Calculated properties

| Crystal | Space group | Case | Functional | Remark | Result |
|---|---|---|---|---|---|
| the gas-phase dissociative ionization e⁻ + ZrCp2Me → ZrCp2⁺ + CH3 + 2 e⁻ | - | - | B2GP-PLYP-D3(BJ)//ωB97X-D3(BJ) | not checked against measurements | thermodynamic threshold energy at 0 K 8.12 eV |
| a-InGaZnO (In:Ga:Zn = 1:1:4) | - | In atom (neighbours O at 2.07, 2.12, 2.13, 2.16 and 2.29 Å; nearest metal Zn at 3.11 Å; 5.38 Å from the defect) at an O vacancy holding one H (charge 0; as H on metal; the missing O was bonded to 2 Ga and 2 Zn; nearest metals Zn at 1.4 Å, Ga at 1.9 Å, Ga at 2.3 Å, Zn at 2.6 Å and Zn at 3.0 Å) | LAK on r2SCAN geometries | a learned potential made the glass; this form is never the stable one in HSE06 | l = 0 component of the spin population in the atom's PAW augmentation sphere -0.002 electrons; α minus β p-electron population in the atom's PAW sphere -0.002 electrons; d-orbital spin population in the atom's PAW sphere 0.000 electrons |
| OH-terminated α-cristobalite SiO2(101) bearing 4.9 single Si–OH groups per square nanometer | - | surface O atom (bonded to H and Si, and to Al of the adsorbate; donating an H bond to O; 0.2 Å below the adsorbate-free surface's top heavy atom) beside intact adsorbed Al2Me6, coverage = 0.61/nm2 | r2SCAN+rVV10 | partly dissociated, with a bond stretched by over 18% | oxygen–hydrogen bond length 0.99 Å; oxygen–silicon bond length 1.68 Å; distance from surface O to the bonded Al atom of the adsorbate 1.96 Å; H···A contact length of the donated hydrogen bond (A = O) 1.90 Å |
| carbon-doped oxide (SiCOH) with one CH3 for every three Si (amorphous Si30C10O55H30 model) | - | reaction Si-O + HF → Si-F + H-O of one molecule with one Si-O bond, attack at the Si of one SiO4 unit, 1.61 Å bond taken as typical, leaving O shared by 2 Si with a bridging angle of 132° | rev-vdW-DF2 on r2SCAN+rVV10 geometries | barely checked against measurements; the glass is a bond-switching model; probably about 0.2 eV too low, to judge by coupled cluster on molecules; the highest of 2 saddles | relative TS energy ΔE_TS (w.r.t. the gas-phase reactant and guest-free glass) 0.95 eV; barrier to reaction from the molecule's energetically most favourable state beside the bond 1.34 eV |
| the aqueous cleavage of the Si-Ge bond of Si(GeH3)(OH)2-GeH3 (a cluster model of SiGe) by HF2⁻ with NH4⁺ | - | 3 further explicit waters, etchant at 1 mol/L, its parts already together, associative path | ωB97M-V/SMD//B3LYP-D4 | this method missed its lab check; ωB97M-V's barriers for Ge and SiGe are far above those from measured etch rates | gas-phase electronic energy component of the Gibbs free energy of activation at 25 °C -30.9 kJ/mol; continuum solvation term of the activation Gibbs energy ΔG‡ at 25 °C 5.7 kJ/mol; ΔZPVE term in ΔG‡ (25 °C) 11.0 kJ/mol; thermal contribution to the activation enthalpy (excluding zero-point energy) at 25 °C -1.9 kJ/mol; ΔG‡ − ΔH‡ at 25 °C (entropic term, −TΔS‡) 58.5 kJ/mol |
| dissociation step acacH(ad) → acac(ad) + H(ad) on the Mo(110) facet | - | Hacac: acetylacetone (enol), acac: acetylacetonate | harmonic transition-state theory on rev-vdW-DF2 | this method missed its lab check on barriers | log10 of the forward rate constant in s⁻¹ at 200 °C 8.6; log10 of the forward rate constant in s⁻¹ at 300 °C 9.5; log10 of the forward rate constant in s⁻¹ at 400 °C 10.2; 300 °C reverse rate constant per site at unit coverages, log10(k/s⁻¹) -2.6; log10 of the probability of reaction per surface impingement from the gas at 300 °C 0.0 |
| an isolated pair of neutral Sc and Fe atoms | - | lowest electronic state found, relative to the separate atoms | scalar-relativistic ωB97M-V | not checked against measurements | interaction energy ΔE_int at 0.5 Å 1024.2 eV; interaction energy ΔE_int at 0.6 Å 530.8 eV; interaction energy ΔE_int at 0.7 Å 282.6 eV; interaction energy ΔE_int at 0.8 Å 157.4 eV; interaction energy ΔE_int at 0.9 Å 91.02 eV; interaction energy ΔE_int at 1 Å 53.37 eV |
| gaseous P(NH2) | - | name: amidophosphorus | r2SCAN-D4//ωB97X-D3(BJ) | not checked against measurements; a ground state's spin is unsure | vertical ionisation energy (VIE) 7.83 eV; AIE 7.60 eV; vertical electron affinity 0.46 eV; adiabatic electron affinity EA_ad 0.50 eV |
| Ag_In in free-standing monolayer InSe | - | - | HSE06 hybrid DFT | not checked against measurements | formation energy when neutral (from fcc Ag and solid In) 1.69 eV |
| gas-phase dissociation GaCl3(SMe2) → GaCl3 + Me2S | - | - | PBE0-D3(BJ)//ωB97X-D3(BJ) | not checked against measurements | bond dissociation energy at 0 K 1.20 eV |
| amorphous Ga2O3 (a-Ga2O3) | - | O atom (neighbours Ga at 1.84 Å (which has 4 O), Ga at 1.95 Å (5 O), Ga at 1.99 Å (6 O)), quenched sample no. 1, free of defects | HSE06 ΔSCF on r2SCAN geometries | not checked against measurements; a learned potential made the glass | O 1s core-level shift (CLS) from the mean O binding energy in the pristine film -0.36 eV |
| gaseous PtBr(CO) | - | name: bromo(carbonyl)platinum | PBE0-D3(BJ)//ωB97X-D3(BJ) | not checked against measurements | vertical ionisation energy (VIE) 9.67 eV; AIE 9.63 eV; anion vertical electron detachment energy (VEDE) 3.62 eV |
| MgCl2(10-14) facet | - | reaction Mg(THF)2* + 2 Cl* → Mg vacancy + MgCl2(THF)2(g) at a top Mg atom (originally bonded to 5 Cl), surface unit cell of 1.56 nm² | RPBE//r2SCAN+rVV10 | not checked against measurements; a state may be metastable | energy to desorb the etch product 0.36 eV |
| gaseous TaCl5(NH3)⁻ | - | doublet, anion of: amminepentachlorotantalum | ωB97X-D3(BJ) | - | minimum center–ligand bond length r(Ta–Cl) 2.347 Å; longest Ta(center)–Cl(ligand) distance 2.424 Å; distance between Ta and N 2.305 Å; θ_min(Cl–Ta–Cl) 87 deg; ∠(Cl–Ta–Cl)_max 167 deg; Cl-Ta-N bond angle (min.) 79 deg |
| amorphous Si3N4 terminated with 4.3 F atoms and 4.3 NH groups per nm² | - | etch step F2(g) → F (on a further H) + F (on a further N), with the surface's N-H parted, which frees HF (the first reaction of F2 near the Si-N back bond of (*N)SiF3; once the site has reacted with 2 HF), at a site with one Si that starts bonded to F at 1.57, F at 1.58, F at 1.58 and N at 1.67 Å, 1.16 nm² cell | RPBE//r2SCAN+rVV10 | not checked against measurements; its edge-sharing tetrahedra may be unusually reactive; one patch of a glass that a learned potential made; one site of one small amorphous model; the surface is metastable, as it has a lower form | product energy minus the sum of the isolated reactant energies -0.86 eV |
| α-Al2O3 | #167 | Ni interstitial defect, isotropic average, +2 charge state, 2 unpaired spins, electron-phonon scattering not included | r2SCAN + T-matrix and Boltzmann transport | this method missed its lab check on dopants that give free carriers; the defect's scattering is probably a little low; leaves out scattering by the defect's spin or reorientation | κ_L at 300 K with 1 × 10¹⁷ defects/cm³ 39.5 W/mK; lattice thermal conductivity (LTC) with 1 × 10^18 defects/cm^3 at T = 300 K 39.4 W/mK; k_L (300 K, defect conc. 1e19 cm⁻³) 38.1 W/mK; lattice thermal conductivity at 300 K for a defect concentration of 1 × 10²⁰ cm⁻³ 30.5 W/mK; 300 K lattice thermal conductivity at a defect density of 1E21 cm-3 16.2 W/mK |